gaseous Co(CO), name: carbonylcobalt by B2GP-PLYP-D3(BJ)//ωB97X-D3(BJ) -> quartet-state electronic energy with respect to the doublet state 0.11 eV
pristine rhodium (111) substrate, In atom (in ClIn; bonded to Cl, and to 3 Rh of the surface) of reacted InCl3 (split into ClIn (on Rh) and 2 × Cl (on Rh)), surface concentration Γ = 1.01 nm⁻² by r2SCAN ΔSCF on r2SCAN+rVV10 geometries (remark: its lab check passed, but had no case like this; its calibration, in a metal, may not carry over; other products may be lower) -> In 3d5/2 binding energy (referenced to the Fermi level, calibrated to one measured line) 443.86 eV
an adatom of O on free-standing monolayer WSe2 (2H) under 2% biaxial compression by r2SCAN+rVV10 -> favoured charge state q for EF in the middle of the gap 0.00 e
a-In–Ga–Zn–O with cation ratio In:Ga:Zn = 1:4:1, O atom (bonded to 1 In and 2 Ga at 1.83 to 2.06 Å), pristine structure from quench run 1 by DFT (r2SCAN) (remark: such values missed their lab check; a learned potential made the glass; the sign means little, as η is near 1) -> ¹⁷O quadrupolar coupling constant C_Q 4.45 MHz, η (EFG) 0.92
wurtzite AlN doped with 8.33% Gd on the cation sites, film orientation (0001), -3% biaxial strain, Al₄₄Gd₄N₄₈ simulation cell, one quasi-random structure by r2SCAN+rVV10 -> mean Bader charge on Al atoms 2.50 e, mean Bader charge on Gd atoms 1.84 e, mean Bader charge on N atoms -2.44 e
OH-containing amorphous SiO₂ (OH/Si molar ratio 1/6, cell composition Si₃₆O₇₅H₆), one HF molecule, bottleneck geometry for a single cell: centre to nearest atom of the empty glass 2.14 Å, ring composition 9 Si and 9 O, shortest guest–glass separation H···O 1.54 Å by r2SCAN on r2SCAN+rVV10 geometries (remark: not checked against measurements; the glass is a bond-switching model) -> activation energy for permeation, from the gas phase to the top of the easiest path through the glass 0.41 eV, diffusion barrier (highest point on the lowest-barrier path through the glass, relative to the lowest-energy site) 0.84 eV
SiO₂ (amorphous, 4.1 surface OH per nm²), C atom (in a molecule with no bond to the surface; bonded to 2 H and 2 C; one of 2 alike) of intact adsorbed 3-hexyne, surface concentration Γ = 0.69 nm⁻² by PBEsol ΔSCF on r2SCAN+rVV10 geometries (remark: not checked against measurements; one small patch, and a learned potential made the glass; the surface is metastable, as it has a lower form) -> core-level C 1s binding-energy shift (relative to C bonded to 2 H and 2 C in gaseous hexyne) -0.20 eV
gas-phase reaction Ir(MeCp)(chd) + HF → IrF(chd) + MeCpH, chd: 1,3-cyclohexadiene by ωB97M(2)//PBE0-D3(BJ) (remark: not checked against measurements; the saddle lies below the separated products; the barrier from the reactants' complex may be much higher) -> one-step barrier height in enthalpy at 298 K with respect to the free reactants 145.6 kJ mol⁻¹
solid Mg(C8H20N2)(hfac)2 (C8H20N2 has SMILES CCN(CC)CCN(C)C), disordered molecular crystal modeled as ordered, space group P21/c, 4 formula units in the primitive cell by rev-vdW-DF2 (remark: this method missed its lab check on differences between like compounds; this functional's sublimation energies depend on the pseudopotentials) -> E_sub (no ZPE or thermal corrections) 121.3 kJ mol⁻¹, heat of sublimation at 298 K (approximated as static energy − 2RT) 116.3 kJ mol⁻¹, intermolecular cohesive energy (molecules fixed in their crystal conformation) 126.5 kJ mol⁻¹, molecular relaxation energy (gas-phase minimum minus isolated molecule at its crystal geometry) -5.2 kJ mol⁻¹
In–O bond cleavage in In(OH)F(H₂O)-OIn(OH)₂(H₂O) (a cluster model of In₂O₃) by HF₂⁻ in aqueous solution, 3 additional explicit waters, etchant concentration 1 mol/L, via initial coordination of the entering group to the metal by r2SCAN-D4/SMD//B3LYP-D4 (remark: this method missed its lab check; rough, as its top isn't a saddle; the metal has fewer neighbors than in many solids, so may react far more easily than its film; the metal may hold too few waters; ωB97M-V's barriers on metals are below measured ones; forms with a further bridge, which can be much lower, were left out) -> Gibbs free energy barrier at 25 °C (largest rise from the reactants or any preceding minimum) 38.1 kJ mol⁻¹, base-10 logarithm of the per-bond Eyring rate in s⁻¹ at 25 °C and an etchant concentration of 1 mol L⁻¹ 6.1
Sb_3 on single-layer WS₂, no reaction with the surface by rev-vdW-DF2 (remark: the same calculation in r2SCAN+rVV10 missed its lab check; a much lower form may have been missed; the heaped form may be barely stable, or a saddle) -> energy of the heaped or upright form less the flat-lying form 1.22 eV
the aqueous cleavage of the Si-N bond of Si(NHSiH3)(NH2)2-NHSiH3 (a cluster model of silicon nitride) by H3PO4, 3 further explicit waters, etchant at 1 mol/L, associative path by ωB97M-V/C-PCM//B3LYP-D4 (remark: this method missed its lab check; the change with temperature is unreliable; probably overstates the barrier, as another protonated group would leave first; ωB97M-V's Si-N barriers are far below those from measured etch rates) -> base-10 logarithm of the per-bond Eyring rate in s⁻¹ at 80 °C and an etchant concentration of 1 mol L⁻¹ 4.3, base-10 logarithm of the per-bond Eyring rate in s⁻¹ at 160 °C and an etchant concentration of 1 mol L⁻¹ 5.6